AlO4ScZn (space group R3m), biaxial ε∥ = +0.75%, (0001) plane / DFT-LDA / lattice parameter a 3.213 Å / length of lattice vector c 24.87 Å / density 4.511 g/cm³ / avg. NN distance rNN 1.910 Å / distance from zinc to the closest atom in its first coordination shell 1.926 Å / largest Zn–ligand distance in the first coordination shell 1.965 Å
O4TiV (space group I-4m2) / DFT (PBE) / lattice parameter a 3.771 Å / length of lattice vector c 9.575 Å / density 3.970 g/cm³ / avg. NN distance rNN 1.929 Å
ordered SnS0.75Se0.25 (space group R-3m), under an applied pressure of 1.5 GPa / DFT (PBE) / lattice parameter a 4.137 Å / length of lattice vector c 40.48 Å / density 5.398 g/cm³ / avg. NN distance rNN 2.914 Å
hexagonal CW / DFT (PBE) / lattice parameter a 2.923 Å / length of lattice vector c 2.848 Å / density 15.44 g/cm³ / avg. NN distance rNN 2.208 Å; vs experiment: a = 2.894, c = 2.83 Å (hexagonal), density 15.7 g/cm³ (pore-free)
ordered Si0.5Ge0.5 (space group P-6m2) / DFT (PBEsol) / lattice parameter a 3.910 Å / length of lattice vector c 12.83 Å / density 3.939 g/cm³ / avg. NN distance rNN 2.386 Å
Al3O4 (space group Imma), under an applied pressure of 1.5 GPa / DFT (PBE) / lattice parameter a 5.552 Å / b-axis length 6.076 Å / length of lattice vector c 8.104 Å / density 3.522 g/cm³ / avg. NN distance rNN 1.921 Å / distance from aluminum to the closest atom in its first coordination shell 1.890 Å
CrN2Ti (space group P4/mmm), biaxial ε∥ = +2.4%, (110) plane / DFT (PBEsol) / lattice parameter a 2.961 Å / length of lattice vector c 4.232 Å / density 5.724 g/cm³ / avg. NN distance rNN 2.059 Å / distance from nitrogen to the closest atom in its first coordination shell 2.059 Å / largest N–ligand distance in the first coordination shell 2.129 Å
ordered Hf0.75Zr0.25O2 (space group P-42m) / DFT (PBE) / lattice parameter a 5.101 Å / length of lattice vector c 5.251 Å / density 9.171 g/cm³ / avg. NN distance rNN 2.074 Å / distance from zirconium to the closest atom in its first coordination shell 2.079 Å / largest Zr–ligand distance in the first coordination shell 2.079 Å